Computed values

[DFT (LDA)] B1 InN, +2.25% shear strain between [110] and [001]: E_strained − E_unstrained = 2.515 meV per atom, shear stress τ = 2.891 GPa
[PET-OMAD-S (machine-learned potential)] 8H-SiC (space group P63mc), +0.8% biaxial strain in the (10-10) plane: E_strained − E_unstrained = 2.066 meV per atom, average in-plane stress (tensile positive) = 4.000 GPa